Calculated properties

crystal  space group  system  functional  remark  density of states within about 0.4 eV of the Fermi level [states/eV per atom]
Cu3Sn  P63/mmc  -  PBEsol+D3(BJ)  -  0.267
ordered Ta₀.₂₅Nb₀.₇₅C  P6̄m2, No. 187  neutral Nb-site vacancy (site 1 of 2), simulation box of 32 atoms  PBE  doubtful: the average over energy may be far from the value at the Fermi level itself, and can even change the other way  0.353
C15 ZrW₂  -  -  TPSS  -  0.487
NbW3S8  Pmm2  As substituting for S (site 3 of 4), 1 in 16  PBE+D3(BJ)  doubtful  0.347
CuTi₂S₄  I4₁/amd, No. 141  Cu-site Al, site fraction 1/4  PBE  -  0.545
HfZrTiN₃  P3m1, No. 156  neutral Ti-site vacancy, simulation box of 24 atoms  optB88-vdW  -  0.304
HfWSn₂Si₄O₁₆  P4̄m2, No. 115  -  rev-vdW-DF2  -  0.209
HfMoN₂  P6̄m2, No. 187  -  MS2  -  0.422